Ba2AgAsSe (P63/mmc), (10-14) surface by r2SCAN+rVV10 => γ_surf 0.73 J/m²
Ba2GaNbO6 (Fm-3m), (311) surface by r2SCAN meta-GGA => γ_surf 1.11 J/m²
epsilon-InSe, (10-13) surface plane by r2SCAN+rVV10 => γ_surf 0.63 J/m²
yttrium bismuth oxide Y3BiO7 (P-1), (1-12) surface plane by r2SCAN meta-GGA => γ_surf 0.93 J/m²
Zr5Ge3O16 (I-4), (001) surface plane by r2SCAN meta-GGA => γ_surf 1.20 J/m²
InGa5(OH)6F12 (P-3), (11-20) surface by r2SCAN meta-GGA => γ_surf 0.71 J/m²
silver gallium aluminum telluride Ag4Ga3AlTe8 (P-4), (102) surface plane by r2SCAN+rVV10 => γ_surf 0.45 J/m²
pyrochlore Sc2Ge2O7, (110) surface plane by r2SCAN meta-GGA (remark: may be polar) => γ_surf 1.71 J/m²
lanthanum iridium indium nitride LaIr2InN (Cmcm), (031) surface plane by r2SCAN meta-GGA => γ_surf 1.23 J/m²
titanium tantalum iridium oxide Ti3TaIr2O (Fd-3m), (111) surface plane by r2SCAN meta-GGA => γ_surf 2.44 J/m²
niobium cobalt phosphide NbCoP (Pnma), (101) surface plane by r2SCAN meta-GGA => γ_surf 2.47 J/m²
FeGe16Si6O44(PO4) (P1), (101) surface plane by r2SCAN meta-GGA (remark: may be polar) => γ_surf 1.25 J/m²